Simulation summary

| Compound | Symmetry | Method | Volume per atom [Å^3/atom] |
|---|---|---|---|
| CdCoIn3Pr | Cmcm, no. 63 | DFT-PBE | 23 |